Computed values

orthorhombic intermetallic AgCu (Cmmm, orthorhombic) was studied in LDA (remark: doubtful: it includes the strain energy of another functional's geometry), where its E_form equals 0.1 eV per atom.
A neutral missing C atom (v_{C}) (next to 2 Mo, 3 Ti and 1 W) in monoclinic tungsten titanium molybdenum carbide (WTi3Mo2C6) (C2/m, monoclinic) (36-atom supercell) was studied in r²SCAN, where its mean outward relaxation of the nearest neighbours around the defect equals 0.106 Å and its maximum atomic displacement in the host lattice equals 0.140 Å.
Within LDA, the (010) surface of La2Fe2Al2C (C2/m) (10.5 Å film) is found to have an electron work function of 3.8 eV.
Within HSE06+D3, a two-dimensional crystal of monoclinic BBiCaS4 (C2/m, monoclinic) (2 monolayers) is found to have a theoretical bandgap energy of 3.0 eV.
Within SevenNet-l3i5+D3(BJ) (machine-learned potential), trigonal lithium palladium bromide (Li2PdBr6) (P-31m, trigonal) is found to have a modulus of rigidity (Hill average) of 6.39 GPa, an aggregate Young's modulus Y (VRH) of 17.13 GPa, an elastic constant C11 of 35.97 GPa, an elastic constant C12 of 14.10 GPa, an elastic constant C13 of 10.89 GPa and an elastic constant C33 of 23.09 GPa.
S at the Se position (S_{Se}) in 1T-Se2V (P-3m1, trigonal) (site fraction 1/18) was studied in r²SCAN+D3(BJ) (remark: doubtful: the cells may differ in a second way, such as a distortion that only some of them made, so their differences needn't come from the stated change), where its lattice constant c equals 6.028 Å and its relative change in mean atomic volume equals -0.560 %.
The (100) surface of Ag8Al3 (C2/m) (8.8 Å film) was studied in GGA-PBEsol, where its theoretical bandgap energy equals 0.0 eV.
Within HSE06, the (0001) hexagonal intermetallic MoPt3Pd3 surface (P6_3/m, hexagonal) (6.7 Å thick film) (remark: doubtful: it includes the strain energy of another functional's geometry) is found to have a surface formation energy of 1.8 J m-2.
Within r²SCAN-L, Ti2Co3Al3 (P4mm) is found to have an average DOS within approximately ±0.4 eV of the Fermi level of 0.630 states/eV per atom.
Ag at the Cu position (Ag_{Cu}) in cubic BC4CuN4 (P-43m, cubic) (site fraction 1/4) was studied in r²SCAN+D3(BJ)-ATM, where its substitutional energy equals 1.1 eV.
the (110) tetragonal intermetallic AuAl surface (I4/mcm, tetragonal) (12.3 Å thick film) was studied in r²SCAN, where its electron work function equals 4.3 eV.
Within SOGGA, Cu substituting for Mn in V2MoMn (P4/mmm) (1 in 8) (remark: doubtful: it includes the strain energy of another functional's geometry) is found to have a substitutional energy of 1.2 eV.
Within r²SCAN, MgCu9In2 (C2/m) is found to have a length of lattice vector a of 8.543 Å, a b-axis lattice constant of 4.932 Å and a lattice constant c of 8.530 Å.
A neutral missing O atom (v_{O}) (site 1 of 3) in monoclinic CrFO4Y (C2/m, monoclinic) (28-atom supercell) was studied in HSE06, where its mean outward relaxation of the nearest neighbours around the defect equals 0.309 Å and its maximum atomic displacement in the host lattice equals 0.320 Å.
Within r²SCAN, a (010) slab of monoclinic ruthenium bismuth antimonide (RuBiSb) (P2_1/c, monoclinic) (10.2 Å thick film) is found to have a surface formation energy of 1.0 J m-2.
Within r²SCAN, Te at the Se position (Te_{Se}) (site 3 of 3) in orthorhombic Cu2Se4SiZn (Pmn2_1, orthorhombic) (site fraction 1/16) is found to have a theoretical largest energy gap near the Fermi level of 0.933 eV and a theoretical energy gap between occupied and unoccupied states of 0.933 eV. In the lab, undoped Cu2Se4SiZn (orthorhombic, wurtzite-derived, Pmn21) shows a band gap of 2.2 eV.
Within HSE06, a neutral Al vacancy in Pt3AgCu2Al2 (Pmmm) (32-atom cell, from the pure elements) (remark: doubtful: it includes the strain energy of another functional's geometry) is found to have an E_f of 2.4 eV.
A neutral missing Ag atom (v_{Ag}) (site 4 of 5) in tetragonal intermetallic Ag12CuIn3 (P4/mmm, tetragonal) (32-atom supercell) was studied in SG4, where its average DOS within approximately ±0.4 eV of the Fermi level equals 0.315 states/eV per atom.
trigonal intermetallic RuNiCu (P3m1, trigonal) was studied in HSE06, where its average DOS within approximately ±0.4 eV of the Fermi level equals 0.710 states/eV per atom.
Within HSE06, Cu at the Rh position (Cu_{Rh}) (next to 3 Cr and 9 Rh) in hexagonal intermetallic CrRh3 (P-6m2, hexagonal) (site fraction 1/27) is found to have an average DOS within approximately ±0.4 eV of the Fermi level of 0.730 states/eV per atom.
Within TASK, Pb substituting for Bi in CsBiSe2 (R-3m) (1 in 7) is found to have a cell spin magnetic moment of 0.988 μB and a largest local spin magnetic moment μ_spin of 0.131 μB.
Within HSE06+D3(BJ), trigonal gallium rhodium selenide (Ga8RhSe7) (P-3m1, trigonal) (two widely spaced dopants) (remark: doubtful: it includes the strain energy of another functional's geometry) is found to have a pairwise interaction energy ΔE_int (positive = repulsive) of -1.331 eV.
A (001) film of Mo2Pd3 (about 10 Å thick ({100} on the underlying cubic axes), with Pt for the outermost Pd) was studied in LDA, where its electron work function equals 5.0 eV.
orthorhombic zirconium tantalum nitride (Zr3TaN2) (Cmcm, orthorhombic) was studied in r²SCAN+D3(BJ)-ATM, where its E_form equals -1.3 eV per atom.
Within LDA, Bi at the Mg position (Bi_{Mg}) (4-fold site) in rhombohedral rubidium magnesium antimonide (RbMg4Sb3) (R-3m, rhombohedral) (site fraction 1/16) (remark: doubtful: it includes the strain energy of another functional's geometry) is found to have a substitutional energy of 2.0 eV.
Within optB88-vdW, tetragonal strontium iridium tin antimonide (SrIr2SnSb) (P4/nmm, tetragonal) is found to have an average DOS within approximately ±0.4 eV of the Fermi level of 0.599 states/eV per atom.
Within TM, tetragonal titanium vanadium nitride (Ti4VN4) (I4/m, tetragonal) is found to have an average DOS within approximately ±0.2 eV of the Fermi level of 0.454 states/eV per atom.
Within r²SCAN, a (010) slab of orthorhombic indium gallium antimonide (In2GaSb3) (Imm2, orthorhombic) (20.3 Å thick film) is found to have a mean nearest-neighbour distance of 2.727 Å, a film thickness measured between the outermost atomic centers of 18.54 Å and a minimum nearest-neighbour distance of 2.658 Å.
Within GGA-PBEsol, Cl substituting for Se in La6As3TeSe2 (P-1) (1 in 6) is found to have an average DOS within approximately ±0.4 eV of the Fermi level of 0.444 states/eV per atom.
Within PET-OMAD-S (machine-learned potential), Ga substituting for In in InSn (P-6m2) (1 in 18) is found to have a substitutional energy of 0.2 eV.
Cd substituting for Al in AlSnO3 (P-31m) (1 in 6) was studied in LDA (remark: doubtful: it includes the strain energy of another functional's geometry), where its substitutional energy equals 8.4 eV.
Within optB88-vdW, a neutral missing Se atom (v_{Se}) (site 3 of 7) in monoclinic ordered HfTaSe3.5Te0.5 (Pm, monoclinic) (24-atom cell, μi = μi(pure element)) (remark: doubtful: it includes the strain energy of another functional's geometry) is found to have an E_f of 2.5 eV.